DFT results

According to r²SCAN, MnCoB₂ (space group Pmc2₁) (6 GPa) has a near-Fermi-level density of states (DOS, window half-width ≈ 0.2 eV) of 0.387 states/eV per atom, a spin polarization P close to the Fermi level of -52.48 %, a largest on-site spin moment of 2.178 μB and a local orbital moment on the most magnetic species of 0.013 μB.
At the r²SCAN level, NbWCN (space group P3m1) (at 6 GPa) shows a near-Fermi-level density of states (DOS, window half-width ≈ 0.2 eV) of 0.429 states/eV per atom.
According to GGA-PBEsol, H₂V₂O₅ (space group C2/m) (ε_biax = +2.4% in the (001) plane) has a near-Fermi-level density of states (DOS, window half-width ≈ 0.2 eV) of 0.348 states/eV per atom, a spin polarization P close to the Fermi level of 99.34 %, a largest on-site spin moment of 1.012 μB, an energy difference ΔE with respect to the unstrained lattice of 8.839 meV/atom and an average in-plane stress (tensile positive) of 6.612 GPa.
According to GGA-PBEsol, WAl₂Mo₂C₅ (space group R3m) has a near-Fermi-level density of states (DOS, window half-width ≈ 0.2 eV) of 0.372 states/eV per atom.
According to r2SCAN+rVV10, FeCo₃Ge (space group Cmcm) (6 GPa) has a near-Fermi-level density of states (DOS, window half-width ≈ 0.2 eV) of 0.528 states/eV per atom, a spin polarization P close to the Fermi level of -37.08 % and a largest on-site spin moment of 3.002 μB.
According to r²SCAN, La₄Ir₃Ge (space group Pmm2) (6 GPa) has a near-Fermi-level density of states (DOS, window half-width ≈ 0.2 eV) of 0.499 states/eV per atom.
At the LAK level, cubic perovskite SrNbO₃ (space group Pm3̄m) (biaxially strained by +1.6% in the (111) plane, cell otherwise fixed) shows a near-Fermi-level density of states (DOS, window half-width ≈ 0.2 eV) of 0.258 states/eV per atom.
According to GGA-PBEsol, TiCo5Al4 (space group P4/mmm) (+3% uniaxial strain along [110]) has a near-Fermi-level density of states (DOS, window half-width ≈ 0.2 eV) of 0.503 states/eV per atom, a spin polarization P close to the Fermi level of 7.89 %, a largest on-site spin moment of 0.298 μB, an energy difference ΔE with respect to the unstrained lattice of 9.030 meV/atom and a uniaxial stress σ (positive in tension) of 8.706 GPa.
According to GGA-PBEsol, Ca₂Ni₃CuSnSi (space group P3m1) (lattice fixed to that of Ca₂Ni₃CuSiGe) has a near-Fermi-level density of states (DOS, window half-width ≈ 0.2 eV) of 0.530 states/eV per atom, a Hill shear modulus of 41.11 GPa, a Hill Young's modulus EH of 106.5 GPa, a C11 of 206.7 GPa, a C12 of 87.51 GPa and a C13 of 40.15 GPa.
According to LDA, ZrGe₂ (space group P6/mmm) has a near-Fermi-level density of states (DOS, window half-width ≈ 0.2 eV) of 0.551 states/eV per atom and an average Fermi velocity of 6.474 10⁵ m/s.
At the HSE level, NbW₂Te₆ (space group Cm) shows a near-Fermi-level density of states (DOS, window half-width ≈ 0.2 eV) of 0.378 states/eV per atom.
According to TM, Sr6Ga2O (space group Fm-3m) has a near-Fermi-level density of states (DOS, window half-width ≈ 0.2 eV) of 1.261 states/eV per atom.
At the GGA-PBEsol level, LaMgBi₂ (space group I4/mmm) (remark: doubtful) shows a near-Fermi-level density of states (DOS, window half-width ≈ 0.2 eV) of 0.531 states/eV per atom.
According to r²SCAN, Cr2FeGaN (space group P4/mmm) (+1.2% biaxial strain in the (001) plane) has a near-Fermi-level density of states (DOS, window half-width ≈ 0.2 eV) of 0.714 states/eV per atom, a spin polarization P close to the Fermi level of 30.18 %, a largest on-site spin moment of 2.520 μB, a local orbital moment on the most magnetic species of 0.061 μB, an energy difference ΔE with respect to the unstrained lattice of 1.112 meV/atom and an average in-plane stress (tensile positive) of 1.308 GPa.
At the HISS level, Ta₂W₃Co₄ (space group P3̄m1) (lattice fixed to that of Ta₂W₃Mo₄) shows a near-Fermi-level density of states (DOS, window half-width ≈ 0.2 eV) of 0.322 states/eV per atom, a spin polarization P close to the Fermi level of 38.90 % and a largest on-site spin moment of 2.027 μB.
According to HISS+SOC, La₂Cu₄P₃ (space group I4̄m2) has a near-Fermi-level density of states (DOS, window half-width ≈ 0.2 eV) of 0.303 states/eV per atom.